According to PBE+D3(BJ), Al2NP (space group R3m) has an average volume per atom of 14.9 A^3/atom.